compound	system	method	remark	result
clean copper (111) surface	reaction Ru(EtCp)2 → C14H17Ru* + H* (by C-H scission; Ru(EtCp)2 = bis(ethylcyclopentadienyl)ruthenium) at a full inhibitor layer of iodoethane (bound by EtI → C2H5* + I*; 2.7 per nm²), less one molecule per cell,, in-plane cell area 1.48 nm²	optB88-vdW//r2SCAN+rVV10	not checked against measurements	reaction energy (from the separated reactants to the adsorbed products) -0.73 eV
gas-phase dissociative ionization e⁻ + V(O)Me3 → VMe3⁺ (rearranged) + O + 2 e⁻	-	CCSD(T)//ωB97X-D3(BJ)	not checked against measurements; a large triples correction	thermochemical threshold energy at 0 K 13.77 eV
the reaction CH2CCCCH* → CHCCCCH* + H* on Mo(110)	-	harmonic transition-state theory on rev-vdW-DF2	this method missed its lab check on barriers	log10 of the forward rate constant in s⁻¹ (200 °C) 8.6; log10 of the forward rate constant in s⁻¹ (300 °C) 9.3; log10 of the forward rate constant in s⁻¹ (400 °C) 9.8; log10 of the backward rate constant in s⁻¹ (300 °C, per site at unit coverages) 4.4
Ga-site-doped GaN (P63mc, [Cd]/([Cd]+[Ga]) = 2.78%, N_Cd = 1.2×10²¹ cm⁻³)	ordered neutral dopants, r2SCAN lattice parameters of the pristine host, site symmetry 3m	r2SCAN meta-GGA	not checked against measurements	mean nearest-neighbor distance of Cd 2.159 Å; shortest nearest-neighbor distance of Cd 2.149 Å; longest nearest-neighbor distance of Cd 2.163 Å; displacement of Cd from the lattice site 0.03 Å; magnetic moment per dopant 0.87 μB; mean nearest-neighbor distance of the replaced atom in the undoped host 1.948 Å